Calculated properties

The band of the Si-O stretch of OH bonded to Si (mixed with the motion of the slab's own bonds; 2 modes per cell) at the reacting site after the step O-H* + SiH2I2 → O-SiH2I* + HI on alpha-cristobalite SiO2 (101) surface carrying 4.9 × 10¹⁴ single silanols/cm² (1.6 nm² supercell) was studied in r²SCAN+rVV10 (remark: not checked against measurements; the product may have lower forms), where its IIR per cell (E ⊥ surface) equals 64 km/mol.